Computed values

compound & space group & case & expt. & method & remark & result \\
\hline
Al4AsPSb2 & P-42m & - & - & DFT-LDA & doubtful: it includes the strain energy of another functional's geometry & energy of mixing ΔE_mix (reference states: Al₂AsSb and Al₂PSb, both in space group P4̄m2) 0.942 meV atom⁻¹ \\
monoclinic Sb₄S₃Se₃ & P2/m & - & - & r²SCAN+D3(BJ) & - & volume per atom 26.1 Å3/atom \\
tetragonal MgZnO₂ & P4/mmm & (110)-oriented surface, 6.3 Å thick layer & - & DFT (PBEsol) & - & E_surf 1.09 J/m2 \\
trigonal CdHgSe₂ & P3m1 & Ga substitutional on Cd, site fraction 1/9 & - & PET-MAD-S 1.6 (machine-learned potential) & - & substitutional energy 0.07 eV \\
TiP-type zirconium monoarsenide & - & - & - & PBE+rVV10L & - & density of states N(E) averaged over approximately EF ± 0.4 eV 0.356 states/eV per atom \\
monoclinic Pt₂AuGa₃ & C2 & - & - & DFT (PBEsol) & - & formation energy per atom -0.43 eV per atom \\
θ-aluminium oxide & C2/m & (100)-oriented surface, 5.7 Å thick layer & - & DFT (PBEsol) & - & ionization potential 7.02 eV \\
In9Ga3Se9Te2S & P31m & - & - & MACE-MPA-0+D3(BJ) (machine-learned potential) & - & formation energy per atom -0.48 eV per atom \\
tetragonal LaSi₂TaO₈ & I4̄m2 & - & - & DFT (PBE) & - & unit-cell parameter a 6.932 Å; c 6.031 Å; mass density 5.776 g/cc; average nearest-neighbor distance 1.755 Å; shortest interatomic distance 1.642 Å \\
indium(III) nitride & - & (112̄0)-oriented surface, 8.8 Å thick layer & - & DFT (PBE) & doubtful: it includes the strain energy of another functional's geometry & E_surf 1.30 J/m2 \\
orthorhombic PbSn₃O₈ & Cmmm & neutral vacant Sn site (site 1 of 2), cell size N_atoms = 24 & - & DFT (PBE) & - & total spin magnetic moment of the cell 4 μ_B; largest on-site spin moment 0.545 μ_B \\
TiTaAl4 & Amm2 & (010) surface, 5.9 Å film & - & r²SCAN+SOC & - & electron work function 4.32 eV \\
trigonal CdZn₃S₄ & P3m1 & (112̄0)-oriented surface, 5.9 Å thick layer & - & DFT (PBE) & - & average nearest-neighbor distance 2.323 Å; slab thickness d between the centres of the outermost atoms 4.535 Å; shortest interatomic distance 2.266 Å \\
pyrite-type magnesium fluoride & - & (001)-oriented surface, 7.5 Å thick layer & - & DFT (PBEsol) & - & conduction band minimum below the vacuum level 2.85 eV \\
C14 NbFe₂ & - & (101̄0)-oriented surface, 8.1 Å thick layer & - & DFT (PBEsol) & doubtful & slab thickness d between the centres of the outermost atoms 6.863 Å \\
HfTiO4 & - & (100) film, about 12 Å thick (on the ordered crystal's own axes), with Te for the outermost O & - & r2SCAN meta-GGA & - & ionization potential 5.24 eV \\
Pt2Si3 & P63/mmc & (0001) surface, 18.0 Å film & - & rSCAN & doubtful: it includes the strain energy of another functional's geometry & E_surf 1.23 J/m2 \\
orthorhombic YAgTi₂O₆ & Pmn2₁ & - & - & MACE-MPA-0 (machine-learned potential) & - & formation energy per atom -2.84 eV per atom \\
monoclinic Ni₂GeSi & P2₁ & (001)-oriented surface, 9.1 Å thick layer & - & DFT-LDA & - & E_surf 1.04 J/m2 \\
ZrPtS2Se2 & P3m1 & Ta substituting for Zr, 1 in 4 & - & LAK & - & density of states N(E) averaged over approximately EF ± 0.4 eV 0.184 states/eV per atom \\
Ga13C2 & R-3m & (0001) surface, 11.9 Å film & - & DFT (PBEsol) & - & average nearest-neighbor distance 2.162 Å; slab thickness d between the centres of the outermost atoms 10.54 Å; shortest interatomic distance 1.929 Å \\
orthorhombic PtIrSi₂ & Pmn2₁ & (100)-oriented surface, 5.3 Å thick layer & - & DFT (PBEsol) & - & E_surf 2.14 J/m2 \\
rock-salt zinc(II) oxide & - & - & ZnO (P63mc): shear modulus 45.5 GPa (single crystal, 298 K), Young's modulus 123 GPa (298 K, isotropic average from single-crystal elastic constants); ZnO (hexagonal, P63mc): Poisson's ratio 0.358 (293 K, polycrystal average from single-crystal data) & DFT (PBE) & - & isotropic shear modulus μ (Hill approximation) 61.56 GPa; polycrystalline Young's modulus (Hill) 164.3 GPa; elastic stiffness c11 219.6 GPa; elastic stiffness c12 138.5 GPa; elastic stiffness c44 81.42 GPa; VRH Poisson's ratio 0.335 \\
B1 scandium mononitride & - & - & formation enthalpy -313.8 kJ/mol (298.15 K) & DFT (PBE) & doubtful: it includes the strain energy of another functional's geometry & formation energy per atom -1.93 eV per atom \\